1. ZnInGaO₄ (indium gallium zinc oxide) (R3m), oxygen monovacancy (V_O), ordered structure, O site coordinated by 1 Ga and 3 Zn, +2 charge state, electron-phonon scattering neglected, directionally averaged: r2SCAN + T-matrix and Boltzmann transport (remark: this method missed its lab check on dopants that give free carriers; the defect's scattering is probably a little low; the real, disordered material conducts heat much less well; a lower structure may have been missed; this charge state may not be the stable one) defect density required to reduce the lattice thermal conductivity by 10% at 300 K 2.3e+19 cm^-3, defect density required to reduce the lattice thermal conductivity by 50% at 300 K 5.1e+20 cm^-3
2. 3C-silicon carbide, Be_C center, net charge +4, off-centre Be in the optimised geometry, akin to an interstitial with an adjacent vacancy, scattering by mobile carriers omitted: r2SCAN + T-matrix and Boltzmann transport (remark: this method missed its lab check on dopants that give free carriers; the defect's scattering is probably a little low; may not be converged in the phonon mesh) defect density required to reduce the lattice thermal conductivity by 10% at 300 K 3.9e+18 cm^-3, defect density required to reduce the lattice thermal conductivity by 50% at 300 K 7.4e+19 cm^-3
3. bixbyite indium(III) oxide (Ia3̄), Na_In center, C2 site of the In sublattice, no net charge: HSE06 (partly with r2SCAN force constants) + T-matrix and Boltzmann transport (remark: the same calculation in r2SCAN missed its lab check) defect density required to reduce the lattice thermal conductivity by 10% at 300 K 5.1e+19 cm^-3, defect density required to reduce the lattice thermal conductivity by 50% at 300 K 8.9e+20 cm^-3
4. rutile stannic oxide (P4₂/mnm), Mo_Sn center, defects of charge +2, no scattering by free electrons or holes, mean over crystal directions: r2SCAN + T-matrix and Boltzmann transport (remark: this method missed its lab check on dopants that give free carriers; the defect's scattering is probably a little low; the change in the bonds probably reaches beyond the atoms calculated) defect density required to reduce the lattice thermal conductivity by 10% at 300 K 2.3e+19 cm^-3, defect density required to reduce the lattice thermal conductivity by 50% at 300 K 3.5e+20 cm^-3